1. RhCoNiAl3 (P4mm): PBEsol frequency of the lowest Γ-point optical mode (negative values denote imaginary frequencies) 136.7 cm⁻¹